First-principles data

The ligand transfer F* + In(CH3)3 → CH3* + InF(CH3)2, which hands CH3 to a top Al atom (originally bonded to 2 O and 2 F) on fluorinated alpha-Al2O3(0001), 10.2 F/nm² (1.37 nm^2 surface supercell) was studied in r2SCAN+rVV10 (remark: the starting site has a lower form), where its zero-point correction to the adsorption energy before reaction equals 0.09 eV and its zero-point correction to the reaction energy (from the separated reactants to the separated products) equals 0.01 eV.

initially clean cubic TaN(100) after adsorption of 7.8 O atoms per nm² (0.77 nm^2 surface supercell) was studied in r2SCAN+rVV10 (remark: a rebuilt layer, which a real surface needn't reach; r2SCAN+rVV10's magnetism here may be an artefact; the starting surface has a lower form), where its mean Bader charge before the modification (lifted surface Ta bonded to 4 O of the added atoms) equals 1.90 e, its mean Bader charge after the modification (lifted surface Ta bonded to 4 O of the added atoms) equals 2.78 e, its mean length of the intact back bonds to N before the modification (lifted surface Ta bonded to 4 O of the added atoms) equals 2.220 Å and its mean length of the intact back bonds to N after the modification (lifted surface Ta bonded to 4 O of the added atoms) equals 1.908 Å.

Within r2SCAN ΔSCF on r2SCAN+rVV10 geometries, a surface O atom (bonded to 2 H and Zn; donating an H bond to O; 0.6 Å above the adsorbate-free surface's top heavy atom) beside reacted trisilylamine (split into H8NSi3 (on O and Zn) and H (on Zn)) on hydroxylated wurtzite ZnO(0001), with 5.6 bridging OH per nm² (coverage 0.92 per nm²) (remark: its lab check passed, but had no case like this; the slab has an unscreened polarization field; the slab's own field lowers the top's lines by roughly 0.2 eV against the substrate's; other products may be lower) is found to have a core-level O 1s binding energy (from the vacuum level of the adsorbate-free surface, calibrated to one measured line) of 536.54 eV, a core-level O 1s binding-energy shift (relative to the substrate's own line) of 3.26 eV and an initial-state part of the O 1s shift (relative to the substrate's own line) of 1.37 eV.

Within HSE06, an O vacancy near the amorphous SiO2/β-Ga2O3(010) interface (0.9 Å into β-Ga2O3 from interface 1, site bonded to 3 Ga) (remark: one site in one model; this method missed its lab check) is found to have an isotropic Ga-69 hyperfine coupling of the atom with the most spin (charge state +1) of 3085.0 MHz.

Within HSE06, Ni on Zr's site in monoclinic ZrO2 (P21/c) (charge 0, spin 1, about C1 symmetry, nucleus: O with 3 Zr at 2.03 to 2.18 Å, 4.52 Å from the atom with the most spin) (remark: a lower, rearranged state exists) is found to have a net p spin on the atom (in its PAW sphere) of 0.025 electrons.

The etch step (*CH2)2(*O)SiF + HF(g) + H2O(g) → (*CH2)2SiF2 + *OH + H2O(g) (HF breaking the Si-O back bond, with H2O as the proton's relay; CH2 in place of two of the site's O neighbours) on α-cristobalite SiO2(101) surface with 4.9 single silanols/nm² (supercell cross-section 1.63 nm²) was studied in RPBE//r2SCAN+rVV10 (remark: r2SCAN+rVV10 missed its lab check on barriers; a higher saddle may lie on the way; a lower path may exist; the saddle covers only a later part of the step; the saddle covers only part of the step), where its reverse barrier (from the adsorbed products) equals 2.08 eV.

Within r2SCAN on HSE06 geometries, the Ba_Hf–N_O complex in monoclinic HfO2 (charge +2, spin 1/2, on the O site with 3 Hf at a mean 2.08 Å, about C1 symmetry, nucleus: O with 1 N at 1.36 Å, 2 Hf at 2.15 to 2.27 Å and 1 Ba at 2.54 Å, 1.36 Å from the atom with the most spin) (remark: in a test radical the isotropic part was over 25% off the all-electron value) is found to have an isotropic ¹⁷O hyperfine coupling a of -22.8 MHz and an axial ¹⁷O hyperfine coupling b (A∥ = a + 2b) of -25.4 MHz.

The N_O defect in cubic Sc2O3 (Ia-3) (M_tot = 0 μ_B at q = +1, M_tot = 1 μ_B at q = 0) was studied in DD-r2SCAN (remark: a lower electronic state was found; such values missed their lab check), where its vertical emission energy if radiative (electron capture at charge +1) equals 0.43 eV and its vertical photoionization energy (hole release from charge +1) equals 6.28 eV.

Within PBEsol with a finer k-mesh on r2SCAN+rVV10 geometries, a shorted capacitor of wurtzite AlN (0001) between Pt(111) electrodes (8 cation planes thick, fcc Pt strained to fit the film, abrupt single-domain model, with 1/3 N removed and 1/3 O added for each outermost cation at its top interface, polarized toward the top interface) (remark: the same calculation in HSE06 missed its lab check; an electrode reconstructed) is found to have an electron barrier (interface that the polarization points away from) of 2.97 eV, an electron barrier (interface that the polarization points toward) of 2.22 eV, a hole barrier (interface that the polarization points away from) of 1.23 eV and a hole barrier (interface that the polarization points toward) of 1.97 eV.

Within r2SCAN on r2SCAN+rVV10 geometries, a C atom (bonded to H, 2 C and Ru, and to Mo of the surface; C-C 1.44 to 1.49 Å, C-Ru 2.18 Å, C-surface Mo 2.46 Å) of intact adsorbed (benzene)(1,3-cyclohexadiene)ruthenium on bare Mo(110) surface (coverage = 0.89/nm2) (remark: partly dissociated, with a bond stretched by over 18%) is found to have a Bader charge of C (ground state) of -0.32 e, a Bader charge of C (with the core hole, counting its charge) of -1.22 e and an adsorbate's gain of Bader electrons with the core hole (which overstates the charge transfer) of 0.82.

Within r2SCAN ΔSCF on r2SCAN+rVV10 geometries, a C atom (bonded to 2 O and C) of intact adsorbed EtCOOH on hydroxylated anatase TiO2 (001) facet with 4.7 singly coordinated OH groups per nm² (coverage = 0.78/nm2) (remark: not checked against measurements; the real surface's full reconstruction is left out; less sure, as electrons probably drifted into a level that the hole pulls down) is found to have a core-level C 1s binding-energy shift (relative to C bonded to 2 O and C in gaseous EtCOOH) of -0.30 eV and a final-state (screening) part of the C 1s shift (relative to C bonded to 2 O and C in gaseous EtCOOH) of -1.76 eV.

Within DD-PBE0 on HSE06 geometries, Au on Si's site in 3C-SiC (F-43m) (3C polytype, charge +2, spin 1/2, about C3v symmetry, nucleus: Si with 4 C at 1.87 to 1.88 Å, 5.03 Å from the atom with the most spin, mean of 3 alike) is found to have a net spin on the atom (in its Voronoi cell) of 0.013 electrons.